Formula	System	Method	Remark	Result
CHCHCH2O/Co(0001)	-	RPBE//rev-vdW-DF2	the same calculation in rev-vdW-DF2 missed its lab check	formation energy (against CH4(g), H2O(g) and H2(g)) 4.68 eV
NH2NH* on F-precovered Rh(111), 11.9 F nm⁻²	A = 1.01 nm²	RPBE//rev-vdW-DF2	the same calculation in rev-vdW-DF2 missed its lab check on clean surfaces	formation energy (against NH3(g) and H2(g)) 0.77 eV; change in adsorption energy from the clean surface (positive if weaker) -0.73 eV